Computed values

PBEsol run on LaCo4Ga (space group P-6m2), Zn substituting for Ga, 1 in 6 finished: lattice constant a = 5.104 Å, lattice constant c = 3.824 Å, mean distance from the doped site to its 6 nearest neighbours = 2.447 Å, change in volume per atom = -0.080 %